Q: What does r2SCAN+rVV10 give for Cs6AuH4 (Cmcm)?
A: The main component V_zz of the EFG tensor at Au is 10.5 ×10²¹ V/m², the asymmetry parameter η of the Au EFG tensor is 0.88, the magnitude of C_Q(Au) is 138 MHz and the highest Au NQR frequency is 77.5 MHz.

Q: What does DFT-r2SCAN give for monoclinic Pr3Si2O7Cl3 (P2_1)?
A: The refractive index n for polarisation along θ = 4° from z, φ = 0° from x is 1.898 and the refractive index n for polarisation along θ = 86° from z, φ = 180° from x is 1.918.

Task: estimate the r2SCAN with HSE06 band edges result for a fluorine-on-oxygen substitution (F_O) in double perovskite Ba2MgWO6 (Fm-3m) (in the growth that favours it most) (remark: further charges may be stable).
Answer: E_form (E_F at midgap) -0.70 eV

Task: estimate the DFT-r2SCAN result for cubic Zn4P6N12Se (I-43m) (at 600 K).
Answer: lattice thermal conductivity of a polycrystal with 100 nm grains 5.0 W/m·K and specific-heat-weighted anharmonic phonon linewidth in percent of frequency 1.5

Task: estimate the r2SCAN with HSE06 band edges result for Sn on Bi's site in SrBi2O6 (P-31m) (in equilibrium with the phases into which the crystal would decompose).
Answer: E_form at the VBM (q = +2) 0.56 eV

Task: estimate the r2SCAN+rVV10 result for orthorhombic La4AuO4I3 (Amm2).
Answer: main component V_zz of the EFG tensor at Au -6.61 ×10²¹ V/m², asymmetry parameter η of the Au EFG tensor 0.26, magnitude of C_Q(Au) 87.4 MHz and highest Au NQR frequency 44.2 MHz

Task: estimate the r2SCAN+SOC result for tetragonal YCo2Zn4 (I4/mmm).
Answer: m_orb(Zn) for M ∥ [110] -0.002 μB and m_orb(Zn) for M ∥ [1 −1 0] 0.000 μB

Task: estimate the DFT-r2SCAN result for tetragonal HfAgAu (I4mm).
Answer: main component V_zz of the EFG tensor at Hf 3.70 ×10²¹ V/m², magnitude of C_Q(Hf) 301 MHz, highest Hf NQR frequency 64.5 MHz and main component V_zz of the EFG tensor at Ag 0.54 ×10²¹ V/m²

Q: What does DFT-r2SCAN give for Au-197 Mossbauer data on rhombohedral Ca4Ag2Au (R-3m)?
A: The nuclear quadrupole splitting of Au is -0.05 mm/s, the main component V_zz of the EFG tensor at Au is -0.52 ×10²¹ V/m² and the asymmetry parameter η of the Au EFG tensor is 0.00.

Q: What does r2SCAN with HSE06 band edges give for a tungsten-on-niobium substitution (W_Nb) in monoclinic Nb2P4O15 (P2_1) (site 2a at 0.22 0.98 0.9, in the growth that favours it most) (remark: further charges may be stable)?
A: The E_form (E_F at midgap) is -0.93 eV.

Q: What does r2SCAN+U+rVV10 give for monoclinic NH4VO(PO4)·H2O (P2_1)?
A: The r.m.s. amplitude of vibration of vanadium parallel to the a axis at 298 K is 0.088 angstrom, the u_rms(V) along b at 298 K is 0.087 angstrom, the u_rms of V along c at 298 K is 0.116 angstrom, the r.m.s. amplitude of vibration of phosphorus parallel to the a axis at 298 K is 0.099 angstrom, the u_rms(P) along b at 298 K is 0.085 angstrom and the u_rms of P along c at 298 K is 0.111 angstrom.

Task: estimate the DFT-r2SCAN result for BaCa2Zn (Immm).
Answer: magnetic moment 0.0 μB/atom

Task: estimate the r2SCAN with HSE06 band edges result for a nitrogen-on-oxygen substitution (N_O) in cubic CaSc2O4 (Fd-3m) (in the growth that favours it most).
Answer: E_form at the VBM (q = +2) -0.28 eV

Task: estimate the r2SCAN+SOC result for orthorhombic V3MnRu4 (Pmmm).
Answer: MAE per unit volume 0.036 MJ/m³ and magnetic anisotropy ΔE 0.024 meV per magnetic atom

Q: What does DFT-r2SCAN give for Au-197 Mossbauer data on hexagonal Ti4CuAuN2 (P-6m2)?
A: The nuclear quadrupole splitting of Au is -3.67 mm/s, the main component V_zz of the EFG tensor at Au is -34.6 ×10²¹ V/m² and the asymmetry parameter η of the Au EFG tensor is 0.00.

Q: What does r2SCAN with HSE06 band edges give for a chlorine-on-oxygen substitution (Cl_O) in triclinic K4SnO4 (P-1) (site 2i at 0.13 0.66 0.58, in the growth that favours it most)?
A: The E_form (E_F at midgap) is 1.11 eV.

Task: estimate the r2SCAN shifted to the HSE06 gap result for AgRhF6 (P21/c).
Answer: index of refraction at 589 nm 1.47

Task: estimate the DFT-r2SCAN result for monoclinic Sc3AuSi3 (C2/m).
Answer: main component V_zz of the EFG tensor at Au 15.6 ×10²¹ V/m², asymmetry parameter η of the Au EFG tensor 0.26, magnitude of C_Q(Au) 206 MHz and highest Au NQR frequency 104 MHz

Task: estimate the r2SCAN+rVV10 with HSE06 band edges result for F-43m NiMnSb (100)/Fm-3m SrPo (100) (remark: this method failed a lab check: a barrier's change between two metals on one substrate).
Answer: p-type barrier height 0.67 eV

Q: What does HSE06+SOC give for valence-band holes in hexagonal MoAl5 (P6_322)?
A: The 300 K Seebeck coefficient when doped to 1e+20 carriers per cubic centimeter is 3 μV/K.

Task: estimate the DFT-r2SCAN result for Ir-193 Mossbauer data on hexagonal Zr3NiIrAuAl3 (P-6).
Answer: nuclear quadrupole splitting of Ir 6.77 mm/s, main component V_zz of the EFG tensor at Ir 43.9 ×10²¹ V/m² and asymmetry parameter η of the Ir EFG tensor 0.00

Task: estimate the DFT-r2SCAN result for Ir3InB (Pm-3m).
Answer: main component V_zz of the EFG tensor at Ir -13.4 ×10²¹ V/m², asymmetry parameter η of the Ir EFG tensor 0.00, magnitude of C_Q(Ir) 265 MHz and highest Ir NQR frequency 133 MHz

Task: estimate the r2SCAN+SOC result for valence-band holes in SrGa12O19 magnetoplumbite.
Answer: 300 K Seebeck coefficient when doped to 1e+18 carriers per cubic centimeter 618 μV/K, 300 K Seebeck coefficient when doped to 1e+19 carriers per cubic centimeter 420 μV/K, 300 K Seebeck coefficient when doped to 1e+20 carriers per cubic centimeter 229 μV/K and 300 K Seebeck coefficient when doped to 1e+21 carriers per cubic centimeter 111 μV/K

Task: estimate the r2SCAN+SOC result for tetragonal Co2Ir6Ga (P4_2/mnm).
Answer: μ_orb of Co (spins ∥ c) 0.058 μB, μ_orb of Ga (spins ∥ c) -0.001 μB, local orbital moment on Co for spin quantisation along the a axis 0.064 μB and local orbital moment on Ga for spin quantisation along the a axis -0.003 μB

Q: What does DFT-r2SCAN give for La4AuZn3 (P4/mmm)?
A: The main component V_zz of the EFG tensor at Au is -6.13 ×10²¹ V/m², the asymmetry parameter η of the Au EFG tensor is 0.00, the magnitude of C_Q(Au) is 81.0 MHz and the highest Au NQR frequency is 40.5 MHz.

Q: What does r2SCAN+SOC give for tetragonal NbVPt6 (P4/mmm)?
A: The μ_orb of Nb (spins ∥ c) is -0.034 μB and the local orbital moment on Nb for spin quantisation along the a axis is -0.019 μB.

Task: estimate the r2SCAN+U+rVV10 shifted to the HSE06 gap result for trigonal CeMnInCl6 (P-31c).
Answer: refractive index at 589 nm (E ⊥ c) 1.75 and n_c(589 nm) 1.73

Task: estimate the r2SCAN with HSE06 band edges result for a silicon-on-nitrogen substitution (Si_N) in orthorhombic Be2PN3 (Cmc2_1) (site 4a at 0 0.35 0.86) (remark: further charges may be stable).
Answer: (3+/1+) thermodynamic transition level above the valence band edge 2.20 eV and (3+/1+) thermodynamic transition level below the conduction band edge 4.13 eV

Q: What does GW (G0W0@r2SCAN) give for BaCuScTe3 (Cmcm)?
A: The calculated band-gap energy is 1.1 eV.

Task: estimate the GW (G0W0@r2SCAN) result for orthorhombic Ti3O3N2 (Cmcm).
Answer: calculated band-gap energy 2.5 eV

Q: What does r2SCAN+rVV10 give for 4H SiC(0001)A on Fddd Ag2SeO4(001)?
A: The ideal work of separation (W_sep) is 3.73 J/m² and the closest atomic contact across the interface is 1.42 angstrom.

Task: estimate the DFT-r2SCAN result for Sm2CoGe2 (C2/m).
Answer: formation energy relative to the convex hull 38 meV per atom